Calculated properties

We ran ωB97M-V//ωB97X-D3(BJ) on gaseous MoF6 (name: molybdenum hexafluoride) and found that its contribution of fluorine 2p atomic orbitals to the molecular orbital that loses an electron on vertical ionization is 100 % and its root-mean-square radius of the orbital emptied on vertical ionisation is 1.7 Å. We ran rev-vdW-DF2 on IrI3 on Ir(111) and found that its shortest bond from adsorbate Ir to surface Ir is 2.64 Å, its shortest interfacial I–Ir bond, adsorbate I to surface Ir is 2.68 Å and its maximum Ir-I bond length within the adsorbate is 2.65 Å. When polar orthorhombic (space group No. 29, Pca2_1) Hf0.5Zr0.5O2 containing W on 12.5% of cation sites and compensating cation-site vacancies on 6.25% of cation sites (cell relaxed to zero stress, single Zr14Hf12W4O64 SQS, lowest-energy polarization inversion path found with no imposed uniformity, 32 f.u.) is calculated with r2SCAN+rVV10 (remark: the polar phase is strongly distorted), the V‡ per cation site is 33.67 Å^3 and the calculated E_gap (at the transition state) is 2.7 eV. When one Li atom on a perfect, vacancy-free 1H-TaS2 ML sheet (freestanding) (TS for passing through the sheet) is calculated with rev-vdW-DF2, the E_def of the sheet is 1.50 eV. When an unsupported 7-cation-layer (100) slab cleaved from ferroelectric o-Hf0.5Zr0.5O2 (Pca21) (polar c axis, layer-by-layer Hf/Zr ordering, no adsorbates) is calculated with one-shot HSE06 on r2SCAN+rVV10 orbitals and geometries (remark: not checked against measurements; the k-mesh can miss a band edge), the ionisation potential at the positive polar surface is 8.11 eV, the E_vac − E_VBM at the negative polar surface is 8.36 eV, the electron affinity of the positive polar surface is 3.05 eV, the electron affinity (negative polarization face) is 3.29 eV and the calculated E_gap (counting any surface states) is 5.1 eV. When the Zn(i) defect in rutile MgF2 is calculated with DD-RSH-CAM (remark: the guest may have taken a host atom's site), the r_min(Zn–F), charge state q = +2 is 1.84 Å. When the gas-phase reaction InH2(NH2) → InH + NH3 is calculated with PBE0-D3(BJ) (remark: not checked against measurements), the ΔH^‡(298 K), single step is 199.6 kJ/mol and the one-step activation entropy at 298 K and 1 bar is 3 J/(mol K). When the Ir(Ga) defect in InGaZnO4 [P2/m] (Ga and Zn ordered in rows, charge +3, spin 1/2, about Cs symmetry, nucleus: Ir with 5 O at 1.79 to 2.04 Å, part of the defect and with the most spin) is calculated with r2SCAN on HSE06 geometries, the site spin magnetisation (Voronoi-cell integration) is 0.453 electrons.